First-principles data

compound  space group  case  theory  remark  result
HgSb2S2Cl2  C2/m  -  r²SCAN  -  reciprocal of the direction-averaged inverse hole effective mass 0.480 mₑ; Hill-averaged shear modulus G_H 6.55 GPa; Young's modulus E in the Hill approximation 16.95 GPa; maximum phonon frequency at Γ (simulation cell) 312.1 cm⁻¹; Poisson's ratio (Voigt–Reuss–Hill average) 0.294; longitudinal wave velocity of the polycrystalline aggregate 2.156 km/s
Sb3AsSe8  Cm  -  r²SCAN  -  reciprocal of the direction-averaged inverse hole effective mass 0.264 mₑ
Mo2WSe3Te3  Cm  two-dimensional structure, thickness 1 layer  r²SCAN+D3(BJ)  -  reciprocal of the direction-averaged inverse hole effective mass 0.569 mₑ
CdCu2SiTe4  Fmm2  -  GAM  -  reciprocal of the direction-averaged inverse hole effective mass 0.209 mₑ
copper cadmium gallium sulfide CuCdGaS3  Cm  -  HSE06  doubtful  reciprocal of the direction-averaged inverse hole effective mass 0.492 mₑ
Li-Zr-Rh-Sn compound LiZrRhSn  F-43m  -  PBEsol  -  reciprocal of the direction-averaged inverse hole effective mass 0.941 mₑ; Hill-averaged shear modulus G_H 72.61 GPa; Young's modulus E in the Hill approximation 185.2 GPa; single-crystal elastic constant C11 202.1 GPa; single-crystal elastic constant C12 105.0 GPa
K2SBrCl5  I4mm  -  TPSS  -  reciprocal of the direction-averaged inverse hole effective mass 1.987 mₑ
rubidium rhenium iodide Rb2ReI6  Fm-3m  -  PBEsol  not the ground state  reciprocal of the direction-averaged inverse hole effective mass 1.832 mₑ; Hill-averaged shear modulus G_H 5.79 GPa; Young's modulus E in the Hill approximation 14.98 GPa; single-crystal elastic constant C11 17.10 GPa; single-crystal elastic constant C12 9.66 GPa; single-crystal elastic constant C44 7.78 GPa
GeS2  P21/c  -  r²SCAN  doubtful  reciprocal of the direction-averaged inverse hole effective mass 0.830 mₑ
strontium lead sulfide Sr4PbS5  I4/m  -  OFR2  -  reciprocal of the direction-averaged inverse hole effective mass 0.467 mₑ
Cs2KRbTe2Se4  Cm  -  optPBE-vdW  doubtful  reciprocal of the direction-averaged inverse hole effective mass 1.250 mₑ
Br2ICl  C2/m  -  r²SCAN+D3(BJ)  -  reciprocal of the direction-averaged inverse hole effective mass 1.313 mₑ; Hill-averaged shear modulus G_H 5.35 GPa; Young's modulus E in the Hill approximation 13.84 GPa; formation energy referenced to the Cmcm phases of BrCl and BrI -19.05 meV/atom; Poisson's ratio (Voigt–Reuss–Hill average) 0.294